At the ωB97M-V//ωB97X-D3(BJ) level, the gas-phase ion-pair formation e⁻ + FeH2(CO)4 → FeH(CO)4⁺ + H⁻ + e⁻ (remark: not checked against measurements; far from the other functionals; the double hybrid and the other functionals disagree) shows a thermodynamic threshold energy at 0 K of 9.68 eV.
According to LC-ωPBE-D3(BJ)/SMD//B3LYP-D4, the aqueous cleavage of the Si-O bond of Si(OH)-O at a corner of the prism Si6O9, on the edge between its two triangles, whose other corners bear H (a cluster model of SiO2) by HF2⁻ (3 further explicit waters, etchant at 1 mol/L, associative path) (remark: this method missed its lab check) has a G_rel of the reactant complex (RC) at 25 °C, with the infinitely separated reactants set to zero of 17.2 kJ/mol, a free energy of the Si–F bond-forming transition state TS1 relative to the isolated reactants at 25 °C of 46.1 kJ/mol, a free-energy difference at 25 °C (first intermediate, an adduct, minus separated reactants) of 24.0 kJ/mol, a free energy of the second transition state (Si–F bond formation and hydrogen transfer) with respect to the isolated reactants at 25 °C of 65.0 kJ/mol, a Gibbs energy ΔG of the 2nd intermediate (addition complex) relative to the infinitely separated reactants at 25 °C of 57.4 kJ/mol and a Gibbs free energy change from the separated reactants to the product complex at 25 °C of 16.2 kJ/mol.
At the r2SCAN+rVV10 level, polar o-HfO₂ with 6.25% of the cations replaced by Al and 1.56% of the O sites left vacant as compensation ((111) film at -2% biaxial strain, one quasi-random Hf30Al2O63 cell, single domain, axis 1 the long one and 3 along the polarization as counted from fluorite) (remark: not checked against measurements; the polar phase is strongly distorted) shows a d33,f (clamped film, out-of-plane) of -4.03 pm/V.
At the r2SCAN+rVV10 level, a C atom (bonded to 3 H and C; C-C 1.48 Å) of intact adsorbed acetone on clean α-Al₂O₃(0001) slab (coverage 0.73 per nm²) shows a min. C-H bond distance of 1.09 Å, a largest bond length d(C–H) of 1.10 Å and a height above the topmost non-hydrogen atom of the adsorbate-free surface of 2.6 Å.
According to RPBE//rev-vdW-DF2, TaCl* + * → Ta* + Cl* on Si-terminated TaSi₂(101̄2), with * a surface site has an energy barrier for the surface reaction from the adsorbed initial state of 1.80 eV.
According to optB88-vdW//rev-vdW-DF2, the reaction RuCp2(g) + 25/2 O2(g) → Ru(s) + 10 CO2(g) + 5 H2O(g) (remark: this method missed its lab check, putting depositions too far uphill) has a ZPE-uncorrected reaction energy (electronic energies only) of -52.88 eV, a ΔG_rxn (200 °C, each gas at 1 bar) of -53.33 eV, a ΔG_rxn (300 °C, each gas at 1 bar) of -53.51 eV and a ΔG_rxn (400 °C, each gas at 1 bar) of -53.69 eV.
According to RPBE-D3//r2SCAN+rVV10, Me2S adsorbed on α-cristobalite SiO2(101) with 4.9 single silanols per nm² (coverage 0.61 per nm², intact) (remark: the same calculation in r2SCAN+rVV10 missed its lab check) has an adsorption energy E_ads (negative = exothermic) of -0.60 eV.
According to r2SCAN-D4//ωB97X-D3(BJ), the gas-phase dissociative ionization e⁻ + Hf(NMe2)2(NEtMe) → Hf(NMe2)(NEtMe) + NMe2⁺ + 2 e⁻ (remark: not checked against measurements; a ground state's spin is unsure; the ion is taken intact, though it has a lower isomer) has a thermodynamic threshold energy at 0 K of 12.67 eV.
At the CCSD(T)//ωB97X-D3(BJ) level, gaseous BF2(NH2) (name: aminodifluoroborane) (remark: not checked against measurements) shows an AIE of 10.96 eV.
At the harmonic transition-state theory on optB88-vdW//rev-vdW-DF2 level, the dissociation of adsorbed SiH₄ into adsorbed SiH₃ and H on O-precovered Mo(110) (10.7 O atoms per nm²) (1.12 nm² cell) (remark: the same calculation in rev-vdW-DF2 missed its lab check on clean surfaces' barriers; the layer rearranges into a lower form than its reference; the layer rearranges into a higher form than its reference, and a lower one may exist; an adsorbed state may be short-lived; the layer has a lower arrangement that the search missed) shows a log10 kb (s⁻¹ per site, unit coverages) at 300 °C of 1.8.
According to r2SCAN ΔSCF on r2SCAN+rVV10 geometries, an O atom (in a molecule with no bond to the surface; bonded to H and C; donating an H bond to N) of intact adsorbed HCOOH on β-Si₃N₄(0001) surface with 6.0 NH₂ and 6.0 NH groups per nm² (coverage 0.67 per nm²) (remark: not checked against measurements) has a ΔEB(O 1s) referenced to gas-phase HCOOH (O bonded to H and C) of -3.67 eV, an initial-state part of the O 1s shift (relative to O bonded to H and C in gaseous HCOOH) of -1.89 eV and a final-state (screening) part of the O 1s shift (relative to O bonded to H and C in gaseous HCOOH) of -1.78 eV.
According to HSE06 on r2SCAN+rVV10 geometries, an unsupported (100) nanosheet comprising 6 cationic layers of antipolar Pbca-HfO₂ (indexed on a 10.0 × 5.2 × 5.0 Å cell, 1×2 cell, bare) (remark: not checked against measurements) has a γ_surf (mean of both faces) of 1.9 J/m^2, an energy above the bulk monoclinic (P21/c) polymorph of 584.0 meV per cation, a parent-crystal ΔE vs. bulk monoclinic (P21/c) of 57.8 meV per cation and an absolute difference in E_vac between the top and bottom surfaces of 0.01 eV.